Ir2Sc (P6_3/mmc) / r²SCAN, harmonic / lowest optical phonon frequency ω_opt(Γ) in r2SCAN (< 0 if imaginary): -25 cm^-1 / highest optical phonon frequency at the Gamma point calculated with r2SCAN without LO/TO splitting: 256 cm^-1 / lowest wavenumber of the cell-doubling phonons calculated with r2SCAN (negative if imaginary): -23 cm^-1 / frequency of the leading phonon instability in r²SCAN (negative, 0 if no mode is unstable): -25 cm^-1 / ω_max (r2SCAN): 256 cm^-1